Computed values

r2SCAN predicts that FeCo5Ir6 (space group P2/m) has a magnitude of the spin contribution to the iron magnetic moment in the presence of SOC of 3.09 Bohr magnetons and a magnitude of the spin contribution to the cobalt magnetic moment in the presence of SOC of 2.00 Bohr magnetons.
HSE06 predicts that ordered Rb0.5K0.5BH4 (space group R-3m) has a calculated min. direct gap of 7.61 eV and a bandgap calculated with spin–orbit coupling (SOC) of 7.36 eV.
r2SCAN predicts that the Sc-Pt-Ga compound Sc3Pt2Ga4 (space group C2/m) has a volume-normalized absorption cross section of a small nanosphere in water (400–700 nm) of 15 μm²/μm³ and a volume-normalized absorption cross section of a small nanosphere in water (700–1350 nm) of 4.5 μm²/μm³.
r²SCAN+rVV10 gives the 121Sb Mössbauer spectrum of ordered In0.5Al0.5Sb (space group I-42d) a Sb IS vs. InSb of 0.98 mm/s, an electric quadrupole interaction parameter eQV_zz for antimony of 2.34 mm/s, an EFG Vzz (Sb) of -5.34 ×10²¹ V/m² and an asymmetry parameter of the electric field gradient at Sb of 0.80.
r2SCAN predicts that the Ba-Au compound Ba13Au2 (space group P-1) has a normalized volume derivative of the magnetic moment, (V/M)(dM/dV) of 0.06 and an incompressibility K of 8.9 GPa.
r2SCAN predicts that Cu3SiS4 (space group Pmn21) has a L* of 46, an a* value of 2, a CIE 1976 b* coordinate of -7 and a colour coordinate C* (CIELAB) of 8.
r²SCAN+U gives Ni(NO3)2 (space group Pa-3) a μ_0M_s of 0.23 T.
r2SCAN predicts that the lanthanum zinc nitride La2Zn2N3 (space group C2/m) has an E_form of -0.95 eV per atom.
r2SCAN gives Sr6Ag5Sn (space group Cmmm) a real dielectric function ε1(633 nm) of -4.5 and an imaginary part of the dielectric function at 633 nm of 8.2.
r2SCAN gives SrIrPdGaSn (space group P4/nmm) a real dielectric function ε1(633 nm) of -7.6 and an imaginary part of the dielectric function at 633 nm of 14.
r²SCAN+rVV10 predicts that the potassium cerium scandium sulfide K4Ce3ScS8 (space group R-3m) has a volume per atom of 26.7 A^3/atom.
r2SCAN predicts that InSb2O4Cl (space group P4/mmm) has an average Bader charge of In of 2.03 e, an average Bader charge of Sb of 1.95 e, an average Bader charge of O of -1.30 e and an average Bader charge of Cl of -0.74 e.
r2SCAN predicts that the Mg-In-Sn compound Mg7In12Sn (space group R-3) has an EFG Vzz (Sn) of 12.3 ×10²¹ V/m² and an asymmetry parameter of the electric field gradient at Sn of 0.00.
r2SCAN predicts that the Sc-Ir-Zn compound Sc6IrZn3 (space group P21/m) has a net μ_spin (SOC) of 0.64 μB per formula unit.
r2SCAN predicts that the calcium platinum gallium silicide Ca2Pt4Ga3Si (space group P-4m2) has an EFG Vzz (Ca) of 1.18 ×10²¹ V/m², an asymmetry parameter of the electric field gradient at Ca of 0.13, a magnitude of CQ(Ca) of 1.17 MHz, a highest-frequency Ca NQR line of 0.249 MHz, an EFG Vzz (Si) of -1.74 ×10²¹ V/m² and an asymmetry parameter of the electric field gradient at Si of 0.00.
r2SCAN predicts that La2Ir3ZnSb4 (space group P-4m2) has an E_form of -0.72 eV per atom.
r²SCAN+rVV10 gives the strontium tin sulfide SrSn3S4 (space group Pm) an energy separation ΔE to the next valence band of 0.41 eV.
r2SCAN predicts that La2Ag7Al3 (space group P2/m) has an unscreened plasma energy of the conduction electrons of 4.23 eV, a lowest principal unscreened plasma frequency of 3.75 eV, a lowest plasmon frequency of 10.82 eV, a negative of the ratio of the real to the imaginary part of the permittivity at 633 nm of 0.44, a solar absorptance at zero transmittance of 37 % and a visible light transmittance of a 10 nm film of 35 %.
r2SCAN gives LaCe2GeN5 (space group I4/mcm) an E above hull of 0.0 meV per atom, an E_coh of 5.72 eV per atom and a crystal density of 7.44 g/cm^3.
r2SCAN predicts that Ba5Ga2Al3Pb (space group P-6m2) has a ⟨ε2^inter⟩ (800–2500 nm) of 21.
r2SCAN gives the yttrium scandium carbide Y2Sc2C (space group P-3m1) an Y 4d electron count per atom (filled states) of 2.1, a centre of gravity of the occupied Y 4d states with respect to the Fermi energy of -0.79 eV, a Sc 3d electron count per atom (filled states) of 1.6, a centre of gravity of the occupied Sc 3d states with respect to the Fermi energy of -1.83 eV, a C 2p electron count per atom (filled states) of 3.5 and a centre of gravity of the occupied C 2p states with respect to the Fermi energy of -2.25 eV.
r2SCAN gives the Ba-Cu-Zn compound BaCu7Zn5 (space group Imm2) a L* of 87, an a* value of 3, a CIE 1976 b* coordinate of 9 and a colour coordinate C* (CIELAB) of 9.
r2SCAN predicts that the Y-Pd-Ga compound YPd3Ga4 (space group P4/mmm) has an Y 4d electron count per atom (filled states) of 1.8, a centre of gravity of the occupied Y 4d states with respect to the Fermi energy of -2.31 eV, a Pd 4d electron count per atom (filled states) of 9.3, a centre of gravity of the occupied Pd 4d states with respect to the Fermi energy of -3.70 eV, a Ga 4s electron count per atom (filled states) of 1.1 and a centre of gravity of the occupied Ga 4s states with respect to the Fermi energy of -6.72 eV.
r2SCAN predicts that the La-Mg-Rh compound La3Mg7Rh4 (space group C2/m) has a bulk modulus B of 66 GPa.
r2SCAN gives V5Cr4Ru (space group P4/mmm) a magnetic moment of 0.20 Bohr magnetons per atom.
r2SCAN gives Nb6AlSn (space group Amm2) a N(EF) with SOC of 0.52 per eV per atom.
r2SCAN gives NaSr3SbO6 (space group R-3c) a mean atoms-in-molecules (AIM) basin volume for Na of 8.0 Å^3, a mean atoms-in-molecules (AIM) basin volume for Sr of 16.8 Å^3, a mean atoms-in-molecules (AIM) basin volume for Sb of 8.9 Å^3 and a mean atoms-in-molecules (AIM) basin volume for O of 15.4 Å^3.
r²SCAN+rVV10 shifted to the HSE06 gap gives the lithium yttrium neptunium sulfide LiYNpS4 (space group Imma) a calculated offset of the absorption onset above the band gap of 0.32 eV, a threshold energy for direct absorption of 10 per micrometer of 3.84 eV, an α_direct at λ = 589 nm of 0.00 per μm and a maximum theoretical PV efficiency for a 0.5-micrometer-thick absorber (direct absorption only) of 6.0 %.
r²SCAN+rVV10 shifted to the HSE06 gap predicts that PON3H6 (space group P21/c) has a refractive index n at 37° from [100] (λ = 589 nm) of 1.57, a RI at 589 nm (along b) of 1.61 and a RI at 589 nm (31° from the c axis) of 1.63.
r²SCAN+rVV10 gives Cs2BaCeSe4 (space group P2/m) a b-axis electron effective mass of 7.4 m_0.
r2SCAN gives the Nb-V-Sn compound Nb3V3Sn2 (space group Pmm2) a magnetic moment of 0.02 Bohr magnetons per atom.
r2SCAN gives the La-Ru-Ag compound La4Ru2Ag (space group P1) a La-5d N(EF) per eV per La atom of 0.80, a La-4f N(EF) per eV per La atom of 0.069, a Ru-4d N(EF) per eV per Ru atom of 0.37 and an Ag-4d N(EF) per eV per Ag atom of 0.039.